Simulation summary

- AlHf2C MAX phase (No. 194): OFR2 energy of formation -0.79 eV/atom
- ZrHf3Se8 (No. 10): DFT (PBEsol) (remark: without LO-TO splitting) top optical phonon 257 cm-1
- eta-Sn4Au (No. 68), -0.8% uniaxial strain parallel to [001]: r2SCAN meta-GGA theoretical band gap 0.00 eV
- Zr2Sc8CdMg (No. 139), (110) in-plane biaxial strain of +0.8%: PET-OMat-S (machine-learned potential) lowest optical phonon at the zone centre (negative if imaginary) 65.54 cm⁻¹
- B4PAsSb2 (Amm2), -1.5% biaxial strain in the (010) plane: r2SCAN meta-GGA (remark: without LO-TO splitting) top optical phonon 718 cm-1
- AuPtIrMn (No. 47), constrained to the TiIrPtAu lattice: HSE06 hybrid DFT lowest optical phonon at the zone centre (negative if imaginary) 87.14 cm⁻¹
- ZnAgCuPt (No. 99): PET-MAD-S 1.6 (machine-learned potential) energy of formation -0.19 eV/atom
- NiGeO3 (No. 161): r2SCAN50 (remark: not the ground state) largest spin moment on one atom 1.820 μB
- InAsS (No. 11): PET-OMAD-S (machine-learned potential) energy of formation -0.36 eV/atom
- rock-salt TiN (Fm-3m), -2% biaxial strain in the (111) plane: PET-MAD-S 1.6 (machine-learned potential) lowest optical phonon at the zone centre (negative if imaginary) 555.9 cm⁻¹
- AlGa3As4 (No. 6): r2SCAN meta-GGA volume 22.8 Å³/atom
- Cu2Y2Zn2As3P (No. 8): r2SCANh+SOC theoretical smallest direct gap 0.549 eV
- AuGeP2 (No. 122), constrained to the CuGeP2 lattice: r2SCAN meta-GGA mean distance to the nearest neighbour 2.279 Å, mean distance from the Au site to its 4 nearest neighbours 2.324 Å
- GaAlZn3CdNa2Te8 (No. 1): DFT (PBEsol) transverse speed of sound in a polycrystal 1.519 km/s, elastic Debye temperature 161.0 K
- CrYSi (No. 129): DFT (PBEsol) (remark: not the ground state; doubtful) volume 17.5 Å³/atom
- Zr4CuPdAs6 (I-42m): PBEsol+DMFT largest lasting moment of a d shell in the paramagnet 0.025 μB, largest instantaneous moment of a d shell 0.812 μB, mass enhancement of the quasiparticles 1.005
- RuLuLiH6 (No. 216): HLE16 (remark: doubtful) hole mass (harmonic mean over directions) 7.975 m_e
- AgZrNb (No. 107): PET-OMat-S (machine-learned potential) elastic constant C11 148.0 GPa, elastic constant C12 86.26 GPa, elastic constant C13 79.46 GPa, elastic constant C33 171.6 GPa, elastic constant C44 29.75 GPa
- MgIrZn2 (I-4m2): DFT (PBEsol) density of states within about 0.2 eV of the Fermi level 0.353 states/eV per atom, mean Fermi velocity 6.506 10⁵ m/s, shear modulus (Hill average) 45.91 GPa, Young's modulus (Hill average) 123.9 GPa, elastic constant C11 164.6 GPa, elastic constant C12 146.9 GPa
- D022 Ni3V, +0.8% uniaxial strain parallel to [001]: WC theoretical band gap 0.00 eV
- BiCdBaF (No. 129), constrained to the BaMgBiF lattice: r2SCAN meta-GGA mean distance to the nearest neighbour 2.850 Å, mean distance from the Cd site to its 8 nearest neighbours 3.153 Å
- AgCuP (No. 216): r2SCAN+SOC density of states within about 0.4 eV of the Fermi level 0.417 states/eV per atom, energy of mixing from Cu2P and Ag2P in the Fm-3m structure 98.84 meV/atom
- Mg2SSe (No. 166), (0001) in-plane biaxial strain of -0.5%: G0W0+BSE refractive index at 589 nm with excitons 2.563
- AlCuMg (No. 63): EAM (force field) bulk modulus 73 GPa
- CaAl2C2 (P-3m1): r2SCAN meta-GGA volume 13.0 Å³/atom
- Pb2Hg2SSeTe2 (No. 35): TASK theoretical band gap 0.62 eV
- PbCs2I4 (No. 12): HSE06 hybrid DFT (remark: without LO-TO splitting) top optical phonon 91 cm-1
- CaLaPt2As2 (P-3m1): DFT (PBEsol) density of states within about 0.2 eV of the Fermi level 0.347 states/eV per atom, shear modulus (Hill average) 38.25 GPa, Young's modulus (Hill average) 101.1 GPa, elastic constant C11 200.4 GPa, elastic constant C12 124.0 GPa, elastic constant C13 47.41 GPa
- anti-NiAs-type RhB: vdW-DF3-opt1 volume 10.1 Å³/atom
- WHfN (No. 157): MACE-MPA-0 (machine-learned potential) shear modulus (Hill average) 72.48 GPa, Young's modulus (Hill average) 188.0 GPa, elastic constant C11 281.1 GPa, elastic constant C12 104.5 GPa, elastic constant C13 101.2 GPa, elastic constant C33 220.8 GPa
- Sc2Sr2O5 (No. 12): PET-OMat-S (machine-learned potential) (remark: without LO-TO splitting) top optical phonon 548 cm-1
- In2Ag2MgSr (No. 164), sheared by +1.5% between the [1-100] and [0001] axes: r2SCAN+SOC theoretical band gap 0.00 eV